First-principles data

r²SCAN+SOC predicts that MgRhCuGa in F-43m (on the lattice of MgRhPdGa) has a density of electronic states g(E) within roughly 0.2 eV on either side of the Fermi level of 0.433 states/eV per atom and a mean Fermi speed of 7.395 10⁵ m/s.
DFT (PBEsol) gives YScF6 in Fm-3m a lowest ω_opt(Γ) (< 0 if imaginary) of 30.87 cm⁻¹, a ⟨ε_∞⟩ of 2.101, a static refractive index n(0) averaged over directions of 1.450 and a double refraction (n_e − n_o) of 0.000.
rev-vdW-DF2 gives Li2TiCl6 in R-3 (on the lattice of Li2HfCl6) (remark: without LO-TO splitting) an ω_max(Γ) of 368 cm⁻¹.
r²SCAN+SOC gives tetragonal CaLa2Hg3 in No. 123 a density of electronic states g(E) within roughly 0.2 eV on either side of the Fermi level of 0.917 states/eV per atom.